Calculated properties

| Compound | Case | Method | Remark | Result |
|---|---|---|---|---|
| MoSi<sub>2</sub>(112) surface reaction MoI<sub>4</sub>* → MoI<sub>3</sub>* + I* (tetragonal structure, Si-terminated slab, 16.9 at./nm² of preadsorbed Si) | supercell area of 1.24 nm² | RPBE//rev-vdW-DF2 | the layer has a lower arrangement that the search missed; the surface itself rearranges; counts from the reactant's rearranged layer | energy of the activated complex relative to the reactant in the gas phase -1.11 eV |
| interstitial nitrogen near the interface of SiO<sub>2</sub> on Si<sub>3</sub>N<sub>4</sub> | depth of 1.2 Å in amorphous SiO<sub>2</sub> from interface 1, 1 N neighbor(s) in charge state +3, 3 Si neighbor(s) in charge state -3 | TASK | one site in one model; the defect moves or rebonds away from this site; its depth differs with its charge; the same calculation in HSE06 missed its lab check | effective electron correlation energy, U_eff, of the defect in charge state 0 0.83 eV |
| pristine GaN(10-10) | ordered monolayer of the phosphonic acid C2H7O3P (R-PO(OH)2 → RPO3H* + H*, R = ethyl, H* on a surface anion) | BEEF-vdW on rev-vdW-DF2 geometries | this kind of calculation missed its lab check; at one density or more, protons moved, so the layer isn't quite the equation's product | surface coverage that minimizes the energy per molecule (out of 2.43, 3.04 and 4.06) 3.04 molecules/nm² |
| baddeleyite (ZrO<sub>2</sub>) | F–Sr defect pair (F<sub>O</sub>–Sr<sub>Zr</sub>), charge 0, spin 1/2, on the O site with 3 Zr at a mean 2.09 Å, about C1 symmetry, nucleus: Zr with 7 O at 2.05 to 2.25 Å, 3.12 Å from the atom with the most spin | DFT-HSE06 | this charge is never the stable one; the isotropic part is numerically unsure by about 3 MHz; the isotropic part lacks core polarization | ⁹¹Zr isotropic hyperfine coupling constant 4.19 MHz |